Simulation summary

formula  symmetry  system  theory  work function [eV]
CuGaZr  Pnma, No. 62  (100) slab, d_slab = 12.9 Å  HISS  4.68
PtSeTe  P2_1/m, No. 11  (010) slab, d_slab = 5.9 Å  PBEsol  5.15
double perovskite Ca2FeO6Os  -  (010) slab, d_slab = 8.3 Å  r2SCAN  4.92
CaMg2Cu2  -  (010) film, about 9 Å thick (on the ordered crystal's own axes), with Cd for the outermost Mg  HSE06  3.33
Zr5In  Cmmm  (100) surface, 6.6 Å film  PBEsol  3.88
BiCoCuIn  Pmc2_1, No. 26  (010) slab, d_slab = 16.4 Å  r2SCAN  4.31
MoP4TaW2  P-6m2, No. 187  (11-20) slab, d_slab = 4.8 Å  optB88-vdW  4.81
Cs2IrCl4Br2  I4/mmm  (100) surface, 7.4 Å film  LDA  6.13
AlCuHfIr  F-43m, No. 216  (110) slab, d_slab = 8.8 Å  PBEsol  4.18
InMg3Zn  C2/m, No. 12  (110) slab, d_slab = 8.1 Å  SCAN+rVV10  3.61
CrRh8  -  (100) film, about 8 Å thick ({110} on the underlying cubic axes), with Au for the outermost Rh  PBEsol  5.18
FePt4  I4/m, No. 87  (110) slab, d_slab = 8.7 Å  PBEsol  5.28